Simulation summary

Q: What does DFT (PBEsol) give for ordered NiGe₀.₂₅Si₀.₇₅ [R3, No. 146]?
A: The mean density of states in a window of roughly ±0.4 eV centred on EF is 0.389 states/eV per atom.

Q: What does SCAN give for a neutral O vacancy (next to 2 Ti and 1 W) in NbWTi2O8 [Cmmm] (24-atom cell)?
A: The mean density of states in a window of roughly ±0.4 eV centred on EF is 0.443 states/eV per atom.